DFT results

hexafluoroacetylacetone (enol) adsorbed on hydroxylated monoclinic HfO2(001), with 7.6 bridging OH per nm², coverage 0.95 per nm², reacted: split into C5HO2F6 (on Hf) and H (on O), 1 O-H bond opened
functional: r²SCAN+rVV10
remark: not checked against measurements; other products may be lower
adsorption energy with surface reaction, referenced to the gas-phase molecule (exothermic negative): -1.64 eV

Q³ α-cristobalite SiO2(101) surface (4.9 SiOH nm⁻²), gain peak (mostly the antisymmetric Si-O stretch of O bonded to two Si) in the infrared difference spectrum (after less before, reacting groups only, field normal to the surface, 20 cm-1 line width) of the step O-H* + SiMe3(NC4H8) → O-SiMe2(NC4H8)* + CH4, 1.6 nm² cell
functional: r²SCAN+rVV10
remark: such values missed their lab check in r2SCAN+rVV10; the product may have lower forms
vibrational frequency in the harmonic approximation: 1120 cm⁻¹